Computed values

Crystal  Symmetry  Functional  Spin wave (SW) bandwidth W<sub>SW</sub> [meV]  Spin-wave stiffness [meV Å²]  Exchange stiffness constant [pJ/m]
VNi9Al2  P4/mmm  r2SCAN  324  469  1.2